DFT results

compound, space group, case, functional, result, measured
gold(III) phosphate, #15, -, r2SCAN+D3(BJ)-ATM, static dielectric constant ε0 6, -
SnZr3SSe7, #156, -, rVV10, calculated min. direct gap 0.864 eV, -
Tl2HSBr, #11, +2% uniaxial strain parallel to [100], HSE06, calculated band gap 2.5 eV, -
chalcopyrite copper gallium selenide, -, "+2.25% (110) biaxial strain, out-of-plane dimension fixed", PBEsol, E(ε) − E(0) 10.62 meV atom⁻¹; average of the two in-plane principal stresses (tension taken as positive) 3.343 GPa, -
Mn3WB8, Fmmm, -, MACE-MPA-0 (machine-learned potential), θD^el 747.7 K, -
Mo3S4Se2, #8, lattice parameters set to Hf3S4Se2 values, r2SCAN+rVV10, density of states within about 0.2 eV of the Fermi energy 0.388 states/eV per atom; spin polarisation in the vicinity of the Fermi level 32.75 %, -
Co2FeAl intermetallic, #225, -2% isotropic strain within the (001) plane, LDA (VWN), total magnetic moment per atom 1.2 μ_B/atom, unstrained Co2FeAl (Fm-3m): saturation moment per atom 1.38 μB (at 4.2 or 5 K)
tantalum titanium nitride (TaTiN), #129, -, MACE-MPA-0 (machine-learned potential), cell volume per atom 13 Å³ per atom, -
CsInH4, F-43m, -, r2SCAN, average electron effective mass 0.73 m₀, -
Ir2PdGa3, P4/mmm, -, r2SCAN, cell volume per atom 14 Å³ per atom, -
SrCo2Al3 intermetallic, #191, -, SevenNet-l3i5 (machine-learned potential), arithmetic mean of the Voigt and Reuss shear moduli 35.45 GPa; Hill Young's modulus EH 93.22 GPa; second-order elastic constant C11 113.8 GPa; second-order elastic constant C12 50.70 GPa; second-order elastic constant C13 78.16 GPa; second-order elastic constant C33 129.6 GPa, -
WAg2Ni, P4/mmm, -, HSE06, density of states within about 0.2 eV of the Fermi energy 0.739 states/eV per atom; mean carrier speed at the Fermi energy 4.084 10⁵ m/s, -